First-principles data

[DFT-r2SCAN] InGaZnO₄ in a low-density amorphous state at 4.75 g/cm³, O atom (bonded to 1 In, 1 Ga and 1 Zn; 2.45 Å from the defect) at interstitial H (charge -1; as H on metal; nearest metals Ga at 1.6 Å, In at 2.3 Å, Zn at 2.7 Å, Ga at 3.0 Å and Ga at 3.0 Å) (remark: not checked against measurements; a learned potential made the glass; usually not the lowest form at this charge; includes a lasting rearrangement of the glass; without the cell's charged background, about 0.2 eV higher per unit of positive charge; with the core hole its sign may differ): initial-state O 1s core-level shift (CLS) from the mean O binding energy in the defect-free film = -0.04 eV, ΔE_B(O 1s, initial state) with respect to the same site in the defect-free cell = -0.06 eV
[DFT-r2SCAN] amorphous oxide of In and Zn in the atomic ratio 1:5, O atom (bonded to 1 In and 3 Zn; 3.27 Å from the defect) at an O vacancy (charge 0; the missing O was bonded to 4 Zn; nearest metals Zn at 1.5 Å, Zn at 1.8 Å, Zn at 2.0 Å, Zn at 2.4 Å and Zn at 3.2 Å) (remark: not checked against measurements; a learned potential made the glass; with the core hole its sign may differ): initial-state O 1s core-level shift (CLS) from the mean O binding energy in the defect-free film = -0.21 eV, ΔE_B(O 1s, initial state) with respect to the same site in the defect-free cell = -0.06 eV
[DFT-r2SCAN] Ga₂O₃ in the amorphous phase, O atom (bonded to 3 Ga; 2.50 Å from the defect) at an O vacancy holding one H (charge -1; as H on metal; the missing O was bonded to 4 Ga; nearest metals Ga at 1.2 Å, Ga at 1.5 Å, Ga at 3.2 Å, Ga at 3.4 Å and Ga at 3.4 Å) (remark: not checked against measurements; a learned potential made the glass; metals trap two of the electrons, and in HSE06 such forms are almost never as stable as charge +1; without the cell's charged background, about 0.2 eV higher per unit of positive charge; with the core hole its sign may differ): initial-state O 1s core-level shift (CLS) from the mean O binding energy in the defect-free film = 0.19 eV, ΔE_B(O 1s, initial state) with respect to the same site in the defect-free cell = 0.19 eV
[DFT-r2SCAN] amorphous indium gallium zinc oxide with an atomic ratio of In:Ga:Zn = 4:2:3, O atom (bonded to 3 In and 1 Ga; 3.55 Å from the defect) at an O vacancy (charge +2; the missing O was bonded to 2 In and 1 Zn; nearest metals Zn at 2.0 Å, In at 2.4 Å, In at 2.6 Å, In at 3.1 Å and Zn at 3.1 Å) (remark: not checked against measurements; a learned potential made the glass; without the cell's charged background, about 0.2 eV higher per unit of positive charge; with the core hole its sign may differ): initial-state O 1s core-level shift (CLS) from the mean O binding energy in the defect-free film = -0.02 eV, ΔE_B(O 1s, initial state) with respect to the same site in the defect-free cell = 0.04 eV
[DFT-r2SCAN] amorphous oxide of Ga and Zn in the atomic ratio 1:2, O atom (bonded to 1 Ga and 2 Zn; 2.84 Å from the defect) at an O vacancy holding two H (charge 0; as two H on metals; the missing O was bonded to 2 Ga and 1 Zn; nearest metals Ga at 1.8 Å, Zn at 2.0 Å, Zn at 2.5 Å, Zn at 2.6 Å and Zn at 3.5 Å) (remark: not checked against measurements; a learned potential made the glass; includes a lasting rearrangement of the glass; with the core hole its sign may differ): initial-state O 1s core-level shift (CLS) from the mean O binding energy in the defect-free film = -0.26 eV, ΔE_B(O 1s, initial state) with respect to the same site in the defect-free cell = -0.18 eV
[DFT-r2SCAN] amorphous indium gallium zinc oxide with an atomic ratio of In:Ga:Zn = 3:1:2, O atom (bonded to 2 In and 1 Ga; 2.78 Å from the defect) at an O vacancy (charge +2; the missing O was bonded to 4 In; nearest metals In at 2.0 Å, In at 2.3 Å, In at 2.4 Å, In at 2.4 Å and Ga at 3.3 Å) (remark: not checked against measurements; a learned potential made the glass; includes a lasting rearrangement of the glass; without the cell's charged background, about 0.2 eV higher per unit of positive charge; with the core hole its sign may differ): initial-state O 1s core-level shift (CLS) from the mean O binding energy in the defect-free film = 0.51 eV, ΔE_B(O 1s, initial state) with respect to the same site in the defect-free cell = 0.05 eV
[DFT-r2SCAN] amorphous In-Ga-Zn oxide (In:Ga:Zn = 4:1:1), O atom (bonded to 3 In and 1 Ga; 2.94 Å from the defect) at an O vacancy holding two H (charge +2; as one H on metal and a hydroxyl; the missing O was bonded to 2 In, 1 Ga and 1 Zn; nearest metals In at 1.6 Å, Ga at 2.4 Å, In at 2.5 Å, Zn at 2.8 Å and In at 3.7 Å) (remark: not checked against measurements; a learned potential made the glass; without the cell's charged background, about 0.2 eV higher per unit of positive charge; with the core hole its sign may differ): initial-state O 1s core-level shift (CLS) from the mean O binding energy in the defect-free film = 0.02 eV, ΔE_B(O 1s, initial state) with respect to the same site in the defect-free cell = 0.04 eV
[DFT-r2SCAN] amorphous In-Ga-Zn oxide (In:Ga:Zn = 1:3:6), O atom (bonded to 1 Ga and 3 Zn; 2.67 Å from the defect) at an O vacancy (charge +2; the missing O was bonded to 1 Ga and 3 Zn; nearest metals Zn at 2.2 Å, Ga at 2.5 Å, Zn at 2.6 Å, Zn at 2.7 Å and Zn at 3.4 Å) (remark: not checked against measurements; a learned potential made the glass; without the cell's charged background, about 0.2 eV higher per unit of positive charge; with the core hole its sign may differ): initial-state O 1s core-level shift (CLS) from the mean O binding energy in the defect-free film = 0.57 eV, ΔE_B(O 1s, initial state) with respect to the same site in the defect-free cell = 0.74 eV
[DFT-r2SCAN] amorphous indium gallium zinc oxide with an atomic ratio of In:Ga:Zn = 1:2:1, O atom (bonded to 1 In and 2 Ga; 3.67 Å from the defect) at an O vacancy (charge +2; the missing O was bonded to 1 Ga and 3 Zn; nearest metals Zn at 2.2 Å, Zn at 2.4 Å, Ga at 2.7 Å, Zn at 2.9 Å and In at 3.5 Å) (remark: not checked against measurements; a learned potential made the glass; without the cell's charged background, about 0.2 eV higher per unit of positive charge; with the core hole its sign may differ): initial-state O 1s core-level shift (CLS) from the mean O binding energy in the defect-free film = -0.94 eV, ΔE_B(O 1s, initial state) with respect to the same site in the defect-free cell = -0.10 eV
[DFT-r2SCAN] amorphous In-Ga-Zn oxide (In:Ga:Zn = 3:1:1), O atom (of a hydroxyl; neighbours In at 2.14 Å (which has 6 O), In at 2.17 Å (6 O); H at 0.968 Å; 0.97 Å from the defect) at interstitial H (charge -1; as a hydroxyl; nearest metals In at 2.7 Å, In at 2.8 Å, In at 2.9 Å, Ga at 2.9 Å and Zn at 3.1 Å) (remark: not checked against measurements; a learned potential made the glass; it may ionize in a larger cell; metals trap two of the electrons, and in HSE06 such forms are almost never as stable as charge +1; includes a lasting rearrangement of the glass; without the cell's charged background, about 0.2 eV higher per unit of positive charge; with the core hole its sign may differ): initial-state O 1s core-level shift (CLS) from the mean O binding energy in the defect-free film = 0.58 eV, ΔE_B(O 1s, initial state) with respect to the same site in the defect-free cell = 0.82 eV
[DFT-r2SCAN] amorphous indium gallium zinc oxide with an atomic ratio of In:Ga:Zn = 10:1:1, O atom (bonded to 4 In; 2.85 Å from the defect) at an O vacancy (charge +2; the missing O was bonded to 2 In and 1 Zn; nearest metals In at 2.1 Å, Zn at 2.2 Å, In at 2.6 Å, In at 3.3 Å and In at 3.4 Å) (remark: not checked against measurements; a learned potential made the glass; without the cell's charged background, about 0.2 eV higher per unit of positive charge; with the core hole its sign may differ): initial-state O 1s core-level shift (CLS) from the mean O binding energy in the defect-free film = -0.13 eV, ΔE_B(O 1s, initial state) with respect to the same site in the defect-free cell = -0.23 eV
[DFT-r2SCAN] amorphous indium gallium zinc oxide with an atomic ratio of In:Ga:Zn = 2:2:1, O atom (bonded to 1 In and 2 Ga; 3.85 Å from the defect) at interstitial H (charge +1; as a hydroxyl; nearest metals Zn at 2.5 Å, Zn at 2.7 Å, Ga at 2.8 Å, In at 2.8 Å and In at 2.9 Å) (remark: not checked against measurements; a learned potential made the glass; without the cell's charged background, about 0.2 eV higher per unit of positive charge; with the core hole its sign may differ): initial-state O 1s core-level shift (CLS) from the mean O binding energy in the defect-free film = 0.17 eV, ΔE_B(O 1s, initial state) with respect to the same site in the defect-free cell = 0.10 eV
[DFT-r2SCAN] amorphous In-Zn oxide (In:Zn = 1:3), O atom (neighbours Zn at 1.99 Å (which has 4 O), Zn at 1.99 Å (4 O), Zn at 2.08 Å (4 O), In at 2.08 Å (4 O); 2.57 Å from the defect) at interstitial H (charge -1; as H on metal; nearest metals Zn at 1.7 Å, Zn at 1.7 Å, Zn at 2.6 Å, In at 3.0 Å and Zn at 3.1 Å) (remark: not checked against measurements; a learned potential made the glass; usually not the lowest form at this charge; includes a lasting rearrangement of the glass; without the cell's charged background, about 0.2 eV higher per unit of positive charge; with the core hole its sign may differ): initial-state O 1s core-level shift (CLS) from the mean O binding energy in the defect-free film = 0.18 eV, ΔE_B(O 1s, initial state) with respect to the same site in the defect-free cell = 0.42 eV
[DFT-r2SCAN] amorphous indium gallium zinc oxide with an atomic ratio of In:Ga:Zn = 1:1:2, O atom (bonded to 2 In and 1 Zn; 3.87 Å from the defect) at interstitial H (charge +1; as a hydroxyl; nearest metals Ga at 2.5 Å, Zn at 2.6 Å, Zn at 2.6 Å, Ga at 2.7 Å and In at 2.7 Å) (remark: not checked against measurements; a learned potential made the glass; without the cell's charged background, about 0.2 eV higher per unit of positive charge; with the core hole its sign may differ): initial-state O 1s core-level shift (CLS) from the mean O binding energy in the defect-free film = -0.51 eV, ΔE_B(O 1s, initial state) with respect to the same site in the defect-free cell = 0.11 eV
[DFT-r2SCAN] amorphous indium gallium zinc oxide with an atomic ratio of In:Ga:Zn = 2:1:2, O atom (bonded to 2 In and 2 Ga; to 1 In and 2 Ga without the defect; 3.27 Å from the defect) at interstitial H (charge -1; as a hydroxyl; nearest metals Zn at 2.3 Å, Ga at 2.5 Å, Ga at 2.5 Å, Zn at 2.6 Å and Zn at 2.8 Å) (remark: not checked against measurements; a learned potential made the glass; metals trap two of the electrons, and in HSE06 such forms are almost never as stable as charge +1; without the cell's charged background, about 0.2 eV higher per unit of positive charge; with the core hole its sign may differ): initial-state O 1s core-level shift (CLS) from the mean O binding energy in the defect-free film = 0.48 eV, ΔE_B(O 1s, initial state) with respect to the same site in the defect-free cell = 0.09 eV
[DFT-r2SCAN] amorphous indium gallium zinc oxide with an atomic ratio of In:Ga:Zn = 1:3:2, O atom (bonded to 1 In and 2 Ga; 3.63 Å from the defect) at an O vacancy (charge +2; the missing O was bonded to 3 Ga; nearest metals Ga at 1.9 Å, Ga at 1.9 Å, Ga at 2.4 Å, Zn at 2.7 Å and Zn at 3.1 Å) (remark: not checked against measurements; a learned potential made the glass; without the cell's charged background, about 0.2 eV higher per unit of positive charge; with the core hole its sign may differ): initial-state O 1s core-level shift (CLS) from the mean O binding energy in the defect-free film = 0.06 eV, ΔE_B(O 1s, initial state) with respect to the same site in the defect-free cell = 0.14 eV